{"formula": "C on Si's site near the interface of nitrided SiO2 on the polar faces of 4H-SiC", "case": "5.8 Å into the 4H-SiC from interface 1, the Si face, (0001), of 4H-SiC against nitrided SiO2, at a site bonded to 4 C", "xc": "DFT (r2SCAN)", "remark": "one site in one model; shallow levels aren't counted", "energetically favored charge state across the whole 4H-SiC bandgap [e]": 0.00}